First-principles data

compound & symmetry & method & bulk modulus B [GPa] & experimental value \\
\hline
La$_2$Pt$_4$Al$_3$Sn intermetallic & P$\bar{4}$m2, tetragonal & DFT (r2SCAN) & 124 & - \\
La2Au & Pnma & DFT (r2SCAN) & 46 & - \\
YSc$_3$ intermetallic & P6$_3$/mmc, hexagonal & DFT (r2SCAN) & 52 & - \\
HfPdPtZn intermetallic & I$\bar{4}$m2, tetragonal & DFT (r2SCAN) & 184 & - \\
magnesium titanium nitride (MgTi$_4$N$_5$) & Immm, orthorhombic & DFT (r2SCAN) & 269 & - \\
nickel rhodium telluride (Ni$_8$RhTe$_8$) & Fm$\bar{3}$m, cubic & DFT (r2SCAN) & 90 & - \\
RuRhPt$_2$ intermetallic & P4mm, tetragonal & DFT (r2SCAN) & 289 & - \\
SrPd2Al3 & P6/mmm & DFT (r2SCAN) & 98 & - \\
SrPdAgZn intermetallic & R3m, rhombohedral & DFT (r2SCAN) & 53 & - \\
copper mercury indium telluride (CuHgInTe$_3$) & Cm, monoclinic & r2SCAN+rVV10 & 48 & - \\
Cu$_3$SiSe$_4$ & I$\bar{4}$2m, tetragonal & DFT (r2SCAN) & 75 & - \\
cobalt tin fluoride (CoSnF$_4$) & P$\bar{1}$, triclinic & r2SCAN+U & 32 & - \\
Sr6GaN5 & P63/mcm & DFT (r2SCAN) & 67 & - \\
ZnSnO3 & R-3c & DFT (r2SCAN) & 192 & - \\
silver zinc tungsten oxide (AgZn$_2$WO$_6$) & C2/m, monoclinic & DFT (r2SCAN) & 127 & - \\
dolomite-type BaTiB$_2$O$_6$ & - & DFT (r2SCAN) & 106 & - \\
Mg$_2$SbSe & R$\bar{3}$m, rhombohedral & DFT (r2SCAN) & 57 & - \\
MoF5 & Pbcm & r2SCAN+U+rVV10 & 16 & - \\
NiP$_2$TeO$_8$ & P$\bar{1}$, triclinic & r2SCAN+U & 22 & - \\
Ti$_3$NiZn$_2$ intermetallic & P4mm, tetragonal & DFT (r2SCAN) & 134 & - \\
albite (AlNaSi$_3$O$_8$) & - & DFT (r2SCAN) & 62 & bulk modulus 56.9 GPa (albite, single crystal, 298 K, adiabatic) \\
C$_{10}$H$_{30}$N$_4$NiO$_6$ & P$\bar{1}$, triclinic & r2SCAN+rVV10 & 15 & - \\
Sb$_2$P$_3$O$_{12}$ & R$\bar{3}$, rhombohedral & DFT (r2SCAN) & 56 & - \\
C$_{10}$H$_9$ClO$_3$ & P$\bar{1}$, triclinic & r2SCAN+rVV10 & 15 & - \\